Simulation summary

## rhombohedral Ti<sub>9</sub>Ta<sub>11</sub>Sn<sub>2</sub>Ge<sub>6</sub>C<sub>16</sub>(0001) surface (R-3m), slab: large
r2SCAN meta-GGA results
F adsorption energy (r2SCAN): -0.64 eV